Calculated properties

Compound, Space group, Theory, Remark, Result
ordered W₀.₅Mo₀.₅N, P-6m2, PET-OMat-S (machine-learned potential), -, volume 10.1 Å³ per atom
ZnCdFe₄O₈, F-43m, DFT-PBEsol, not the ground state, formation energy -1.18 eV per atom